DFT results

When Sc₂W₄Al₃C₃ i-MAX phase (C2/c, #15) is calculated with DFT-r2SCAN, the ρλ product along the least favorable axis is 27.6 ×10⁻¹⁶ Ω m². We ran DFT-r2SCAN on rhombohedral yttrium molybdenum selenide YMo₆Se₈ (R3̄, #148) and found that its ρλ product along the least favorable axis is 107 ×10⁻¹⁶ Ω m². We ran DFT-r2SCAN on orthorhombic vanadium manganese nickel phosphide VMn₂NiP₂ (Pmc2₁, #26) and found that its ρλ product along the least favorable axis is 436 ×10⁻¹⁶ Ω m². When monoclinic cobalt tantalum selenide CoTaSe₂ (P2₁/c, #14) is calculated with r2SCAN+rVV10, the ρλ product along the least favorable axis is 554 ×10⁻¹⁶ Ω m². When CaLa5P6 (C2/m) is calculated with r2SCAN+rVV10, the ρλ product along the least favorable axis is 30.8 ×10⁻¹⁶ Ω m². We ran DFT-r2SCAN on Fe7Ir (P4/mmm) and found that its ρλ product along the least favorable axis is 10.6 ×10⁻¹⁶ Ω m² and its charge-current spin polarization Pj is 34 %. When triclinic manganese rhodium titanium telluride MnRhTiTe₄ (P1, #1) is calculated with DFT-r2SCAN, the ρλ product along the least favorable axis is 88.5 ×10⁻¹⁶ Ω m² and the charge-current spin polarization Pj is 10 %. We ran DFT-r2SCAN on hexagonal Co₅Zn intermetallic (P6̄2m, #189) and found that its ρλ product along the least favorable axis is 9.61 ×10⁻¹⁶ Ω m² and its charge-current spin polarization Pj is 79 %.